(101)-oriented alpha-cristobalite SiO2 with 4.9 Q3 Si-OH surface sites per nm², band of the umbrella of CH3 bonded to Si (3 modes per cell) at the reacting site before the step O-SiMe3* + AlCl3 → O-AlCl2* + SiMe3Cl (earlier: SiMe3(NMe2) binds at O-H and loses NMe2 as HNMe2), 1.6 nm² surface cell
functional: r2SCAN+rVV10
remark: such values missed their lab check in r2SCAN+rVV10
lower end of the band's harmonic frequency range: 1268 cm-1
harmonic wavenumber of the highest mode in the band: 1279 cm-1

β-Si3N4(0001) with 6.0 OH/nm² and 6.0 NH/nm², band of the rock of CH3 bonded to N (mixed with the antisymmetric deformation of CH3 bonded to N; the highest in wavenumber of 3 such; 3 modes per cell) at the reacting site after the step O-H* + Hf(NMe2)4 → O-Hf(NMe2)3* + HNMe2, 1.5 nm² surface cell
functional: r2SCAN+rVV10
remark: such values missed their lab check in r2SCAN+rVV10; the product may have lower forms
lower end of the band's harmonic frequency range: 1282 cm-1
harmonic wavenumber of the highest mode in the band: 1287 cm-1

bare ruthenium (0001) substrate, band of the wag of H bonded to Ru and Si (2 modes per cell) at the reacting site after the step SiH3(NiPr2) → SiH3* + NiPr2*, 1.0 nm² surface cell
functional: r2SCAN+rVV10
remark: such values missed their lab check in r2SCAN+rVV10; the product may have lower forms
lower end of the band's harmonic frequency range: 479 cm-1
harmonic wavenumber of the highest mode in the band: 494 cm-1

hydroxylated monoclinic HfO2(-111), with 2.3 terminal OH and 2.3 bridging OH per nm², band of the rock of CH3 bonded to C (mixed with the twist of CH2 bonded to C and Zn; the lower in wavenumber of 2 such; 2 modes per cell) at the reacting site after the step O-H* + ZnEt2 → O-ZnEt* + C2H6, 1.3 nm² cell
functional: r2SCAN+rVV10
remark: such values missed their lab check in r2SCAN+rVV10; the product may have lower forms
lower end of the band's harmonic frequency range: 926 cm-1
harmonic wavenumber of the highest mode in the band: 956 cm-1

Si(110) surface with all other sites capped by H, band of the bend of SiH bonded to Ge and two Si (2 modes per cell) at the reacting site after the step SiH3CH3(g) → SiH2CH3* + H* (at two bonded surface atoms (bare Ge and bare Ge)), 1.3 nm² surface cell
functional: r2SCAN+rVV10
remark: the product may have lower forms
lower end of the band's harmonic frequency range: 627 cm-1
harmonic wavenumber of the highest mode in the band: 639 cm-1

amorphous InGaZnO4 surface with 6.9 OH groups per nm², band of the symmetric C-H stretch of CH2 bonded to C and N (2 modes per cell) at the reacting site before the step O-SiH2(NEt2)* + H2O → O-SiH2(OH)* + HNEt2 (earlier: SiH2(NEt2)2 binds at O-H and loses NEt2 as HNEt2), 1.2 nm² surface cell
functional: r2SCAN+rVV10
remark: such values missed their lab check in r2SCAN+rVV10; one small patch, and a learned potential made the glass
lower end of the band's harmonic frequency range: 2984 cm-1
harmonic wavenumber of the highest mode in the band: 3004 cm-1
harmonic frequency (E ⊥ surface): 2984 cm-1
harmonic vibrational frequency (E ∥ surface): 2993 cm-1

bare iridium (111) substrate, band of the symmetric C-H stretch of CH3 bonded to Si (2 modes per cell) at the reacting site after the step SiMe3* → SiMe2* + Me* (earlier: SiMe3(NMe2) dissociates at its bond to NMe2), 1.0 nm² surface cell
functional: r2SCAN+rVV10
remark: such values missed their lab check in r2SCAN+rVV10; the product may have lower forms
lower end of the band's harmonic frequency range: 2971 cm-1
harmonic wavenumber of the highest mode in the band: 2981 cm-1